Simulation summary

Compound	Space group	Case	Method	Result
TaMo3Rh2Co2	Fmm2	-	r2SCAN meta-GGA	bulk modulus B 271 GPa
SrPtZn	P4/nmm	(100) surface, t_film = 4.3 Å	HSE06 hybrid DFT	E_vac − EF 2.63 eV